First-principles data

r2SCAN meta-GGA gives olivine-type Mg2S4Sn a volume of 22 Å3/atom.
r2SCAN+rVV10 gives AsI2LaMg (P2/m) a magnetization M of 0.0 μB/atom.
r2SCAN+rVV10 gives AlNaTe2 (Pna21) a D_calc of 4.01 g cm⁻³, an energy relative to competing phases of 18 meV per atom and an atomization energy per atom of 3.26 eV/atom.
r2SCAN meta-GGA predicts that Pt3Y5 (P63/mcm) has an RMS Fermi velocity v_F,rms of 2.47 10⁵ m/s.
r2SCAN+rVV10 predicts that CdCl2 (R-3m) has a lowest zone-center optical phonon frequency of 136 cm⁻¹, a highest Γ-point phonon frequency including LO–TO splitting of 238 cm⁻¹ and a minimum eigenvalue of the static dielectric tensor of 3.86.
r2SCAN+rVV10 gives O5V2 (P21/m) a magnetization M of 0.0 μB/atom.
r2SCAN meta-GGA predicts that Cl6LiScTl2 (R-3) has a volume of 25 Å3/atom.
r2SCAN, from the optical spectrum predicts that Cu2SiSr (P63/mmc) has a plasma frequency of the conduction electrons of 5.06 eV.
r2SCAN, averaged at 300 K predicts that TlCrGeS4 (P2/m) has an average effective mass of holes of 0.86 m_0.
r2SCAN meta-GGA gives RhRuTc6 (P-6m2) a formation energy per atom of -0.1 eV/atom.
r2SCAN meta-GGA gives Li2S3U (C2/m) a volume of 20 Å3/atom.
r2SCANh predicts that K2MgO6Te2 (R-3m) has a theoretical energy gap of 5.1 eV.
r2SCAN, for the best-conducting or the mean polarisation gives AuLiMg2 (F-43m) a lowest plasmon energy for the most conductive or the average polarisation of 8.94 eV.
r2SCAN meta-GGA gives YGaS2 (R3m) a volume of 25 Å3/atom.
r2SCAN meta-GGA predicts that MnMoRhRu (P4mm) has a maximum local magnetic moment of 3.71 Bohr magnetons, a magnetisation μ_0M of 0.00 T, a spin polarization ratio at the Fermi energy (absolute value) of 0.0 % and an energy of the lowest non-ferromagnetic order relative to the ferromagnetic state of -126 meV per magnetic atom.
r2SCANh predicts that Cs3CuPdS4 (Cmc21) has a theoretical energy gap of 1.2 eV.